atomic C coadsorbed with 9.8 preadsorbed O atoms per nm² on Ru(0001), 1.02 nm² cell by rev-vdW-DF2 -> smallest bond length between C of the adsorbate and Ru of the surface 1.85 Å